DFT results

1. Ga3InN4 (gallium indium nitride) (P3m1): PBE volume 13.0 Å³ per atom
2. CrMoN2 (chromium molybdenum nitride) (P63/mmc): PBEsol volume 8.8 Å³ per atom